First-principles data

According to DFT-r2SCAN, PdAu9Ta12N10 (Pm, No. 6) has a mass density of 16.40 g/cc, an energy above the convex hull of competing phases of 42 meV per atom, a cohesive energy of 6.38 eV/atom and an electronic DOS g(E_F) of 0.19 per eV per atom.
At the DFT-r2SCAN level, Ti2MoSi2 (P4/mbm, No. 127) shows a mass density of 5.58 g/cc, an energy above the convex hull of competing phases of -24 meV per atom, a cohesive energy of 5.62 eV/atom and an electronic DOS g(E_F) of 0.33 per eV per atom.
At the r2SCAN+rVV10 level, SrCaTeSe (Pnma) shows a mass density of 4.43 g/cc and a cohesive energy of 4.46 eV/atom.
According to r2SCAN+rVV10, PbHg26Cd6Se32 (P-43m, No. 215) has a mass density of 7.54 g/cc, an energy above the convex hull of competing phases of 71 meV per atom, a cohesive energy of 2.08 eV/atom and an electronic DOS g(E_F) of 0.05 per eV per atom.
At the DFT-r2SCAN level, FeB4 (Pnnm) shows a mass density of 4.63 g/cc, a cohesive energy of 5.98 eV/atom and an electronic DOS g(E_F) of 0.287 per eV per atom.
At the DFT-r2SCAN level, HfPd2Ag (I4/mmm) shows a mass density of 12.61 g/cc, an energy above the convex hull of competing phases of 49 meV per atom, a cohesive energy of 4.94 eV/atom and an electronic DOS g(E_F) of 0.37 per eV per atom.
At the DFT-PBEsol level, TlCO3 (Cmcm, No. 63) shows a mass density of 6.13 g/cc, an energy above the convex hull of competing phases of 103 meV per atom and an electronic DOS g(E_F) of 0.29 per eV per atom.
At the DFT-r2SCAN level, NaCaPt6Au2B2 (P6/mmm) shows a mass density of 13.76 g/cc, an energy above the convex hull of competing phases of -12 meV per atom, a cohesive energy of 5.28 eV/atom and an electronic DOS g(E_F) of 0.25 per eV per atom.